Simulation summary

Task: estimate the r2SCAN on HSE06 geometries result for the V_Al–H_i pair in corundum (alumina) (charge -1, spin 1/2, about C1 symmetry, nucleus: Al with 6 O at 1.82 to 1.98 Å, 1.93 Å from the atom with the most spin) (remark: the isotropic part lacks core polarization).
Answer: isotropic hyperfine parameter a for ²⁷Al -19.9 MHz and axial part b of the aluminum-27 hyperfine interaction (A∥ = A_iso + 2b) 0.89 MHz